formula; system; theory; remark; result
interface between SiO2 and Si(001) in model 3; Si dangling bond (backed by three Si, a centre of the Pb family) with added NH2 near the interface, d_int = 0.9 Å (in Si, from interface #1); HSE06; one site in one model; net spin moment (charge state 0) 0.00 μB
O vacancy near the interface between monoclinic ZrO2(001) and amorphous SiO2, ZrO2 on top; d = 1.5 Å from interface 1 into the monoclinic ZrO2 layer, site with 3 Zr nearest neighbours; HSE06; one site in one model; "net spin moment (charge state 0) 0.00 μB; shortest distance across the vacancy, Zr-Zr (charge state 0) 3.37 Å"
vacant O site near the interface of amorphous Al2O3 on bixbyite-phase In2O3(001); d = 0.1 Å from interface 1 into a-Al2O3, first shell 2 Al / 2 In; HSE06; one site in one model; "net spin moment (charge state 0) 0.00 μB; shortest distance across the vacancy, In-In (charge state 0) 2.82 Å"
interstitial H near the interface of amorphous Al2O3 on amorphous InGaZn4O7; 1.5 Å into the amorphous Al2O3 from interface 2, bonded to 1 O at charge +1, bonded to 2 Al at charge -1; HSE06; "one site in one model; its depth differs with its charge"; "net spin moment (charge state +1) 0.00 μB; length of the H atom's shortest bond, to O (charge state +1) 0.964 Å; intrinsic atomic orbital (IAO) charge of the H atom (charge state +1) 0.40 e"
free-standing 2H-MoSe2 monolayer with Pt at the Mo site; -; HSE06; "the spin is unsure; such sites, shapes and spins missed their lab check"; "net spin moment (charge +2) 2 μB; net spin moment (charge +1) 3 μB"
Br/1H-WS2 (one Br atom, free-standing monolayer, one top-side V_S); permeation TS; RPBE-D3(0) on r²SCAN+rVV10 geometries; bonds of the sheet break open; net spin moment 1 μB
interstitial hydrogen near the interface between amorphous SiO2 and the underlying amorphous InGaZnO4; site in a-SiO2 at 6.0 Å from interface no. 2, bound to 1 O in the +1 state and to 1 Si in the -1 state; HSE06; one site in one model; "net spin moment (charge state 0) 1 μB; intrinsic atomic orbital (IAO) charge of the H atom (charge state 0) 0.01 e; largest Hirshfeld spin of one atom, on H (charge state 0) 0.82 μB"
substitutional vanadium at the Zr site in free-standing monolayer 1T-ZrSe2; -; HSE06; such sites, shapes and spins missed their lab check; "net spin moment (charge -1) 2 μB; distance from the V atom to its nearest neighbour, Se (charge -1) 2.62 Å; Bader charge of the V atom (charge -1) 1.47 e; net spin moment (charge -2) 3 μB; distance from the V atom to its nearest neighbour, Se (charge -2) 2.69 Å; Bader charge of the V atom (charge -2) 1.25 e"
near-interfacial V_O defect with one H atom added, a-HfO2 on a-In2O3; 1.3 Å from interface 1 on the amorphous In2O3 side; HSE06; one site in one model; "net spin moment (charge state +1) 0.00 μB; length of the H atom's shortest bond, to In (charge state +1) 1.815 Å; intrinsic atomic orbital (IAO) charge of the H atom (charge state +1) -0.22 e"
a C vacancy with N in place of Si beside it near the interface of SiO2 on the polar faces of 4H-SiC; 3.8 Å into the 4H-SiC from interface 1, the Si face, (0001), of 4H-SiC against SiO2; HSE06; "one site in one model; the defect moves or rebonds away from this site; a broken-symmetry spin state"; "net spin moment (charge state 0) 1 μB; largest Hirshfeld spin of one atom, on C (charge state 0) 0.61 μB"
K atom adsorbed on the surface of a freestanding 1T-SnS2 monolayer; -; HSE06; such sites, shapes and spins missed their lab check; "net spin moment (charge +1) 0.0 μB; distance from the K atom to its nearest neighbour, S (charge +1) 3.25 Å; height of the K atom above the sheet's outer atomic plane (charge +1) 2.48 Å; Bader charge of the K atom (charge +1) 0.92 e; net spin moment (charge -1) 0.0 μB; distance from the K atom to its nearest neighbour, S (charge -1) 3.09 Å"
near-interfacial V_O defect with one F atom added, a-Al2O3 on a-InGaZnO4; 1.5 Å from interface 1 on the amorphous InGaZnO4 side; HSE06; one site in one model; "net spin moment (charge state +1) 0.00 μB; length of the F atom's shortest bond, to Ga (charge state +1) 1.91 Å; intrinsic atomic orbital (IAO) charge of the F atom (charge state +1) -0.51 e"
O vacancy in the vicinity of the a-SiO2/a-Al2O3 interface; 3.0 Å from interface 2 in a-SiO2, coordinated by 2 Si; HSE06; one site in one model; "net spin moment (charge state 0) 0.00 μB; shortest distance across the vacancy, Si-Si (charge state 0) 2.50 Å"
Fe_Mo with adjacent adsorbed H in monolayer 2H-MoS2 without substrate; -; HSE06; "may be a broken-symmetry spin state; such sites, shapes and spins missed their lab check"; "net spin moment (charge +2) 1 μB; net spin moment (charge 0) 1 μB"
Si dangling bond (backed by two Ge and one Si) with added S near the interface of HfO2/SiO2 on Si0.75Ge0.25(001) strained to Si; d = 0.6 Å from interface 4 into Si0.75Ge0.25, lower Si0.75Ge0.25(001)/SiO2 interface; HSE06; "one site in one model; the passivant also bonds to other atoms"; "net spin moment (charge state +1) 0.00 μB; length of the S atom's shortest bond, to Si (charge state +1) 2.052 Å; intrinsic atomic orbital (IAO) charge of the S atom (charge state +1) -0.25 e"
Zr atom adsorbed on the surface of a freestanding 1T-ZrS2 monolayer; -; HSE06; "the spin is unsure; such sites, shapes and spins missed their lab check"; "net spin moment (charge +2) 2 μB; net spin moment (charge 0) 2 μB"
In-site Ge with added H close to the a-Al2O3/a-In3GaZn2O8 interface; 2.3 Å from interface 1 on the amorphous In3GaZn2O8 side; HSE06; one site in one model; net spin moment (charge state +2) 0.00 μB
Ta_W with adjacent adsorbed H in monolayer 2H-WS2 without substrate; -; HSE06; "the same atoms are lower as another defect; such sites, shapes and spins missed their lab check"; "net spin moment (charge -1) 1 μB; distance from the Ta atom to its nearest neighbour, S (charge -1) 2.43 Å; Bader charge of the Ta atom (charge -1) 1.82 e; distance from the H atom to its nearest neighbour, S (charge -1) 1.39 Å; height of the H atom above the sheet's outer atomic plane (charge -1) 1.12 Å; Bader charge of the H atom (charge -1) 0.01 e"
an O vacancy near the interface of HfO2/SiO2 on Si(110); 1.0 Å into the amorphous SiO2 from interface 2, the first interface of SiO2 with HfO2, at a site bonded to 2 Hf + 1 Si; HSE06; one site in one model; "net spin moment (charge state 0) 0.00 μB; shortest distance across the vacancy, Si-Hf (charge state 0) 2.71 Å"
In-site W with added H close to the a-HfO2/a-In3GaZn2O8 interface; 1.3 Å from interface 1 on the amorphous In3GaZn2O8 side; HSE06; one site in one model; "net spin moment (charge state +1) 1 μB; largest Hirshfeld spin of one atom, on W (charge state +1) 0.75 μB"
H interstitial near where SiO2 meets the (1-100) face of GaN; 5.7 Å into the GaN from interface 1, bonded to 1 Ga + 1 N at charge +1, bonded to 3 Ga at charge -1; HSE06; one site in one model; "net spin moment (charge state -1) 0.00 μB; length of the H atom's shortest bond, to Ga (charge state -1) 1.773 Å; intrinsic atomic orbital (IAO) charge of the H atom (charge state -1) -0.24 e"
oxygen interstitial embedded in the layer of an unsupported 2H-WSe2 monolayer; -; HSE06; such sites, shapes and spins missed their lab check; "net spin moment (charge 0) 0.0 μB; distance from the O atom to its nearest neighbour, W (charge 0) 1.98 Å; Bader charge of the O atom (charge 0) -1.23 e; net spin moment (charge -1) 1 μB; distance from the O atom to its nearest neighbour, W (charge -1) 2.00 Å; Bader charge of the O atom (charge -1) -1.22 e"
Au adatom defect in free-standing monolayer h-BN; -; HSE06; such sites, shapes and spins missed their lab check; "net spin moment (charge +1) 0.0 μB; distance from the Au atom to its nearest neighbour, N (charge +1) 2.09 Å; Bader charge of the Au atom (charge +1) 0.51 e; net spin moment (charge 0) 1 μB; distance from the Au atom to its nearest neighbour, N (charge 0) 2.78 Å; Bader charge of the Au atom (charge 0) -0.04 e"
one Rh atom on a free-standing pristine SnS2 monolayer with the octahedral 1T structure; in its adsorbed configuration; r²SCAN+rVV10; -; net spin moment 1 μB